Relaxed structures from a DFT study of an N vacancy near the interface of Al2O3 on Al0.25Ga0.75N(0001)

They can include metastable forms and reference structures, such as a clean host or a free molecule. Learned potentials proposed many of the starting structures, and made any amorphous part.

A periodic cell (Al142Ga112H8N149O158, net moment 1 μB), relaxed in HSE06:
569
Lattice="11.037 11.47 0 -11.92 11.47 0 -0.3357 -0.4538 23.5157" pbc="T T T"
N 3.042 12.354 0.022
N -6.353 14.635 0.042
N 5.131 14.646 0.048
N 2.534 3.994 0.13
N -0.525 4.791 0.124
N -3.636 5.489 0.073
N 0.797 10.088 0.07
N 2.081 15.465 0.123
N -0.979 16.258 0.124
N -4.09 16.951 0.09
N 0.349 21.552 0.06
N 0.352 1.678 0.205
N 4.705 6.277 0.225
N -4.559 8.584 0.184
N 6.912 8.59 0.194
N -7.538 9.32 0.248
N -0.097 13.152 0.214
N -3.211 13.868 0.168
N 8.28 13.865 0.159
N 4.265 17.755 0.207
N 1.732 7.075 0.293
N -1.44 7.84 0.331
N 3.941 9.324 0.261
N -2.368 10.918 0.33
N 9.108 10.918 0.331
N -5.381 11.615 0.297
N 6.087 11.631 0.326
N 1.285 18.545 0.284
N -1.891 19.307 0.332
Ga -8.922 10.612 0.748
Al -6.756 12.899 0.688
Al 4.724 12.927 0.733
Ga -9.741 13.642 0.721
Ga 1.732 13.647 0.729
Ga -4.597 15.177 0.709
Ga 6.903 15.185 0.691
Ga -1.005 3.003 0.757
Ga 1.225 5.247 0.818
Ga -1.908 5.995 0.813
Ga -4.943 6.757 0.781
Ga 2.56 10.621 0.765
Ga -0.529 11.336 0.813
Ga -1.459 14.474 0.767
Ga -7.595 15.915 0.789
Ga 3.872 15.93 0.77
Ga 0.771 16.719 0.809
Ga -2.36 17.463 0.816
Ga -5.388 18.231 0.791
Al 3.038 19.036 0.846
Ga -0.97 22.805 0.808
Al 3.483 7.568 0.858
Ga 0.352 8.349 0.858
Ga -2.817 9.089 0.9
Ga 8.659 9.091 0.903
Al -5.819 9.823 0.853
Al 5.657 9.834 0.868
Al -3.644 12.183 0.882
Al 7.836 12.186 0.886
Ga -0.096 19.815 0.853
N -6.776 12.786 2.608
N -0.967 2.969 2.71
N -4.96 6.789 2.737
N 6.516 6.801 2.743
N 3.397 7.554 2.743
N -5.825 9.867 2.738
N -8.947 10.646 2.708
N 2.543 10.667 2.726
N 4.718 12.864 2.678
N -9.771 13.637 2.698
N 1.695 13.638 2.706
N -1.434 14.438 2.723
N -4.578 15.178 2.735
N 6.95 15.193 2.691
N 3.863 15.956 2.73
N 2.947 19.02 2.733
N 1.25 5.293 2.773
N -1.865 6.009 2.769
N 0.391 8.304 2.8
N -2.759 9.087 2.817
N 8.717 9.091 2.82
N 5.652 9.892 2.754
N -0.54 11.369 2.756
N 10.941 11.369 2.752
N -3.689 12.15 2.76
N 7.793 12.153 2.764
N -7.583 15.93 2.766
N 0.783 16.766 2.763
N -2.327 17.475 2.769
N -0.063 19.768 2.794
Ga -7.621 9.356 3.337
Al -5.425 11.627 3.315
Al 6.053 11.656 3.341
Al -8.498 12.376 3.312
Al 2.989 12.402 3.34
Ga 5.19 14.663 3.321
Ga 2.097 15.444 3.347
Ga 0.363 1.697 3.353
Ga 2.565 3.965 3.366
Ga -0.524 4.744 3.385
Ga -3.648 5.498 3.358
Ga 4.754 6.276 3.361
Al 1.682 7.041 3.382
Ga -1.413 7.805 3.384
Ga -4.53 8.568 3.403
Ga 6.946 8.582 3.412
Ga 3.862 9.365 3.353
Ga 0.801 10.116 3.401
Ga -2.326 10.888 3.393
Ga 9.157 10.89 3.394
Ga -0.096 13.169 3.36
Ga -3.219 13.946 3.376
Ga 8.29 13.946 3.355
Ga -6.326 14.549 3.371
Ga -0.986 16.215 3.387
Ga -4.109 16.967 3.367
Ga 4.305 17.748 3.351
Al 1.23 18.509 3.375
Ga -1.865 19.271 3.385
Ga 0.354 21.576 3.395
N -5.398 11.633 5.217
N 6.075 11.66 5.243
N -8.539 12.351 5.229
N 0.323 1.733 5.312
N -2.691 2.483 5.315
N 2.631 3.979 5.32
N -0.525 4.709 5.346
N -3.66 5.544 5.313
N -6.684 6.312 5.309
N 4.802 6.354 5.312
N 1.668 7.039 5.28
N -1.445 7.843 5.335
N -7.644 9.381 5.289
N 3.834 9.401 5.304
N -10.657 10.127 5.341
N 0.817 10.133 5.348
N -2.319 10.851 5.346
N 9.175 10.851 5.348
N 2.95 12.376 5.258
N -0.16 13.203 5.318
N -3.217 13.991 5.338
N 5.201 14.688 5.281
N 2.095 15.448 5.3
N -1.002 16.182 5.347
N -4.098 17.06 5.314
N 1.218 18.504 5.274
N -1.884 19.32 5.336
N -4.492 8.559 5.354
N 6.989 8.585 5.362
Ga -6.744 12.947 5.759
Ga 2.114 2.2 5.939
Al -0.967 2.963 5.946
Ga -4.064 3.736 5.917
Ga -1.863 6.027 5.92
Al -4.947 6.804 5.907
Al 6.534 6.834 5.918
Ga -8.052 7.578 5.91
Ga 3.426 7.597 5.921
Ga 0.346 8.33 5.939
Al -2.749 9.092 5.928
Al 8.737 9.099 5.933
Ga -5.854 9.864 5.904
Ga 5.628 9.882 5.917
Al -8.929 10.626 5.915
Al 2.543 10.641 5.926
Ga -3.653 12.167 5.921
Ga 7.843 12.158 5.925
Ga 4.726 12.906 5.901
Ga 1.635 13.668 5.946
Ga -7.471 15.997 5.929
Ga 3.873 15.977 5.89
Ga -2.309 17.511 5.928
Ga -0.094 19.801 5.936
Ga -0.084 -0.072 5.959
Ga 1.262 5.25 5.954
Ga -0.543 11.395 5.963
Al -1.456 14.443 5.952
Ga -4.602 15.293 5.965
Ga 0.775 16.724 5.951
N -4.945 6.813 7.796
N 6.537 6.824 7.807
N -2.726 9.105 7.824
N 8.757 9.11 7.831
N -5.896 9.886 7.85
N -8.906 10.617 7.816
N 2.564 10.616 7.828
N -6.751 12.959 7.759
N 3.827 15.971 7.832
N -0.053 -0.042 7.917
N 2.062 2.238 7.916
N -0.976 2.912 7.858
N -4.041 3.706 7.87
N 4.271 4.517 7.864
N 1.256 5.234 7.929
N -1.858 6.017 7.862
N -8.046 7.627 7.864
N 3.433 7.635 7.874
N 0.349 8.321 7.888
N 5.585 9.888 7.865
N -0.503 11.426 7.921
N -3.637 12.186 7.879
N 7.844 12.184 7.885
N 4.716 12.923 7.853
N 1.611 13.704 7.924
N -1.425 14.383 7.862
N -4.47 15.191 7.912
N 0.808 16.702 7.928
N -2.298 17.496 7.87
N -0.088 19.795 7.886
Ga -6.72 6.303 8.411
Ga 4.763 6.32 8.427
Ga -4.519 8.628 8.431
Ga 6.965 8.635 8.443
Ga -6.289 14.721 8.44
Ga 5.185 14.712 8.438
Al 0.336 1.697 8.538
Al -2.727 2.457 8.458
Al 2.573 3.978 8.48
Ga -0.567 4.725 8.502
Ga -3.636 5.529 8.464
Ga 1.681 7.061 8.51
Ga -1.421 7.8 8.502
Al -7.621 9.384 8.459
Al 3.856 9.391 8.471
Ga -10.663 10.106 8.531
Ga 0.807 10.102 8.536
Ga -2.289 10.893 8.497
Ga 9.199 10.897 8.499
Ga -5.431 11.685 8.46
Ga 6.06 11.673 8.502
Ga -8.507 12.41 8.472
Ga 2.951 12.4 8.509
Al -0.115 13.166 8.542
Al -3.169 13.925 8.465
Al 2.129 15.446 8.479
Ga -1.014 16.196 8.508
Ga -4.073 17.018 8.485
Ga 1.239 18.529 8.505
Ga -1.857 19.277 8.508
N -2.699 2.48 10.341
N -6.708 6.284 10.332
N 4.773 6.291 10.345
N -3.141 13.942 10.35
N 2.653 3.987 10.392
N -3.666 5.543 10.413
N -4.54 8.707 10.366
N 6.942 8.71 10.378
N -7.624 9.419 10.355
N 3.855 9.424 10.368
N -2.265 10.89 10.445
N 9.219 10.893 10.447
N -5.469 11.687 10.429
N -6.315 14.745 10.376
N 5.163 14.747 10.375
N 2.211 15.456 10.39
N -4.106 17.019 10.429
N 0.308 1.689 10.491
N -0.6 4.706 10.474
N 1.696 7.035 10.484
N -1.416 7.766 10.45
N -10.623 10.053 10.497
N 0.85 10.05 10.502
N 6.022 11.686 10.465
N -8.543 12.371 10.452
N 2.926 12.369 10.48
N -0.137 13.158 10.495
N -1.044 16.175 10.479
N 1.255 18.504 10.48
N -1.854 19.24 10.456
Ga -4.073 3.723 10.916
Ga 1.236 5.206 10.892
Ga -4.513 15.193 10.914
Ga 0.794 16.676 10.89
Al -1.017 2.94 11.039
Al 4.385 4.569 10.985
Ga -4.973 6.875 10.953
Ga 6.507 6.879 10.967
Ga -7.98 7.604 10.965
Ga 3.497 7.608 10.976
Ga -2.731 9.114 10.997
Ga 8.752 9.117 11.003
Al -5.886 9.919 10.971
Al 5.595 9.919 10.991
Ga -3.649 12.16 11.046
Ga -6.795 12.99 11.02
Ga 4.683 12.991 11.026
Al -1.462 14.408 11.045
Al 3.943 16.038 10.985
Ga 2.091 2.234 11.056
Ga 0.34 8.261 11.144
Al -8.919 10.613 11.095
Al 2.553 10.609 11.11
Ga 7.844 12.168 11.054
Ga 1.643 13.707 11.066
Ga -0.096 19.734 11.144
Ga -1.939 6.016 11.168
Ga -11.974 11.294 11.179
Ga -0.502 11.292 11.182
Ga -2.377 17.49 11.177
H -3.651 12.166 12.587
H 7.884 12.199 12.594
O 1.156 4.991 12.721
O -4.869 7.356 12.717
O 6.609 7.359 12.73
O -6.142 9.916 12.714
O 5.334 9.915 12.731
O -4.583 14.844 12.748
O 6.895 14.84 12.749
O 0.713 16.463 12.72
O -7.593 7.487 12.767
O 3.884 7.489 12.777
O -2.401 8.962 12.819
O -7.178 13.491 12.84
O 4.3 13.493 12.846
O -7.183 16.234 12.753
O 4.295 16.234 12.752
O -2.842 20.435 12.825
O -1.07 2.979 12.866
O -8.881 10.8 12.893
O 2.592 10.791 12.906
O -1.514 14.45 12.87
O 1.882 2.427 12.983
O -2.471 6.115 13.004
O 0.24 7.876 13.047
O -0.238 10.731 12.989
O 1.439 13.902 12.99
O -2.912 17.588 13.01
O -0.201 19.347 13.047
O -0.676 22.201 12.986
Al -3.312 7.651 13.553
Al -6.226 14.853 13.625
Al 5.252 14.854 13.628
Al -3.752 19.124 13.562
Al -2.72 2.85 13.746
Al 0.516 3.559 13.663
Al -6.146 8.301 13.684
Al 5.33 8.302 13.697
Al -3.165 14.324 13.75
Al 0.071 15.035 13.668
Al 4 6.047 13.797
Al 0.838 6.372 13.786
Al -7.309 10.741 13.823
Al 4.165 10.741 13.837
Al 3.558 17.518 13.792
Al 0.397 17.844 13.785
Al -0.896 9.196 13.943
Al -1.335 20.67 13.944
Al -8.59 13.627 13.978
Al 2.888 13.63 13.983
Al -10.334 11.156 14.186
Al 1.144 11.152 14.189
O -0.364 5.361 14.599
O 2.415 6.17 14.647
O -3.22 12.749 14.613
O 8.257 12.75 14.623
O -0.805 16.828 14.599
O 1.975 17.641 14.644
O -4.503 8.565 14.749
Al -2.144 5.707 14.793
O 6.975 8.567 14.758
O -6.368 11.872 14.811
O 5.112 11.872 14.819
O -7.761 14.988 14.845
O 3.716 14.993 14.848
Al -2.585 17.177 14.796
O -6.366 6.787 14.906
O 5.111 6.785 14.914
O -7.226 9.312 14.856
O 4.25 9.311 14.869
O -2.451 3.957 15.047
O -1.884 7.603 14.988
O -8.811 12.152 14.987
O 2.67 12.152 14.991
O -2.325 19.072 14.992
O 0.447 0.8 15.065
O 0.752 9.647 15.124
O -1.99 10.196 15.113
O 9.488 10.196 15.116
O 0.009 12.269 15.068
O -5.217 14.379 15.079
O 6.258 14.38 15.083
O -2.892 15.428 15.052
O 0.31 21.12 15.121
Al -1.744 11.919 15.255
Al 9.733 11.918 15.26
O 0.844 3.352 15.397
Al -4.865 12.552 15.429
Al 6.613 12.555 15.437
O 0.402 14.822 15.401
O -3.954 5.852 15.533
O -4.394 17.322 15.538
Al -3.459 9.541 15.834
Al 8.019 9.543 15.842
Al -4.962 7.242 16.002
Al 6.516 7.242 16.008
Al -3.971 4.138 16.182
Al -4.414 15.607 16.182
Al -0.117 4.741 16.328
Al -0.557 16.211 16.33
Al 2.361 6.345 16.419
O -4.196 11.009 16.4
O 7.282 11.01 16.407
Al -7.397 12.219 16.35
Al 4.082 12.22 16.357
Al 1.921 17.814 16.415
Al -7.445 9.026 16.545
Al 0.554 1.931 16.556
Al 4.033 9.027 16.556
Al 0.112 13.4 16.559
Al -7.565 15.322 16.587
Al 3.916 15.323 16.59
O -8.959 8.098 16.721
O 2.518 8.097 16.73
O -1.163 1.286 16.779
O -1.729 5.69 16.819
Al 0.991 9.104 16.773
O -1.606 12.758 16.776
O -2.169 17.159 16.822
Al 0.549 20.572 16.768
O 0.747 6.139 16.87
Al -1.833 7.469 16.91
O 0.306 17.61 16.866
Al -2.275 18.938 16.91
O -3.489 8.175 16.977
O -5.76 12.799 17.03
O 5.719 12.801 17.037
O -3.929 19.645 16.983
O -8.098 13.727 17.135
O 3.381 13.729 17.138
O -6.167 7.944 17.217
O 5.313 7.946 17.225
O -5.987 15.877 17.23
O 5.493 15.88 17.234
O 3.272 5.107 17.286
O -0.671 8.773 17.302
O -7.523 10.655 17.293
O 3.955 10.657 17.301
O 2.831 16.579 17.287
O -1.112 20.239 17.301
O -0.201 3.412 17.554
O -0.643 14.882 17.556
O -2.982 3.701 17.666
O -3.426 15.171 17.668
Al -4.75 11.749 17.924
Al 6.728 11.75 17.931
Al -1.863 2.383 17.954
O -10.408 12.795 17.998
O 1.07 12.795 18.002
Al -2.306 13.853 17.953
O -9.916 9.797 18.358
O 1.563 9.8 18.363
Al -2.397 5.241 18.56
O -3.429 12.568 18.646
O 8.05 12.571 18.649
Al -2.842 16.711 18.562
Al -8.659 13.7 18.812
Al 2.822 13.7 18.816
O -1.754 7.109 18.862
Al -6.416 7.58 18.939
Al 5.061 7.58 18.945
O -2.198 18.58 18.865
Al -1.198 9.21 18.976
Al -6.034 16.012 19.049
Al -1.646 20.675 18.974
O -5.576 10.699 19.082
O 5.901 10.703 19.09
Al -10.404 11.378 19.095
Al 1.079 11.382 19.103
Al 5.446 16.011 19.054
O 2.104 3.59 19.215
Al 2.925 5.217 19.246
O -2.795 10.015 19.223
O 8.678 10.013 19.225
Al -7.397 10.563 19.208
Al 4.081 10.565 19.216
O -0.636 10.924 19.187
O 1.662 15.059 19.22
Al 2.482 16.688 19.245
O -1.081 22.39 19.174
Al 0.276 3.363 19.338
O 4.646 5.915 19.299
O -7.742 8.725 19.26
O 3.737 8.728 19.267
Al -0.168 14.833 19.339
O 4.204 17.386 19.301
O 1.682 6.56 19.361
O 1.236 18.029 19.359
O -0.922 2.06 19.483
O -0.836 4.839 19.5
Al 1.939 8.363 19.53
O -8.526 11.989 19.468
O 2.953 11.991 19.474
O -1.368 13.532 19.483
O -7.137 14.662 19.532
O 4.342 14.661 19.535
O -1.282 16.309 19.501
Al 1.496 19.832 19.525
O -3.951 5.111 19.578
Al -2.078 11.862 19.571
Al 9.402 11.859 19.568
O -4.397 16.581 19.58
Al -0.188 6.57 19.695
Al -4.373 9.599 19.725
Al 7.102 9.599 19.733
Al -0.632 18.04 19.698
O -4.993 8.01 19.808
O 6.48 8.011 19.819
O 0.113 8.425 19.958
O -0.33 19.895 19.957
O -10.347 11.112 21.008
O 1.138 11.118 21.022
O 0.545 3.526 21.224
O 3.04 5.034 21.18
O -7.504 10.521 21.182
O 3.975 10.523 21.195
O -5.216 13.47 21.227
O 6.267 13.472 21.23
O 0.098 14.997 21.222
O 2.598 16.504 21.176
O -9.439 8.581 21.343
O 2.039 8.582 21.35
O -2.641 11.995 21.297
O 8.841 11.992 21.294
O -8.524 13.666 21.425
O 2.957 13.667 21.432
Al -6.706 14.321 21.416
Al 4.777 14.322 21.421
O -6.14 16.144 21.434
O 5.345 16.146 21.427
O -2.547 3.761 21.484
Al -3.894 5.037 21.517
O -0.67 6.282 21.46
O -4.249 9.666 21.496
O 7.224 9.667 21.504
Al -8.75 11.835 21.534
O -2.997 15.231 21.487
Al -4.344 16.503 21.521
O -1.119 17.751 21.462
O -3.467 6.835 21.607
O 4.809 7.546 21.612
O -6.663 7.55 21.599
O -1.462 9.191 21.63
Al 0.468 9.514 21.634
Al 2.734 11.839 21.553
O -3.92 18.3 21.618
O -1.911 20.656 21.626
Al 0.022 20.978 21.625
Al -0.889 4.46 21.721
Al -1.339 15.929 21.721
Al 2.237 3.55 21.758
Al -4.861 7.983 21.754
Al 6.61 7.984 21.764
Al -3.603 13.505 21.785
Al 7.884 13.504 21.779
Al 1.792 15.021 21.753
Al 4.457 5.802 21.872
Al -7.817 8.914 21.897
Al 3.66 8.915 21.909
Al 4.02 17.276 21.855
Al -1.858 7.453 22.019
Al -2.74 10.388 22.026
Al 8.737 10.387 22.027
Al -2.308 18.92 22.021
H 0.007 1.203 22.701
H -0.443 12.682 22.71
H 1.365 6.643 22.79
H -5.666 11.128 22.791
H 5.779 11.157 22.818
H 0.918 18.114 22.781
N -8.782 11.888 23.511
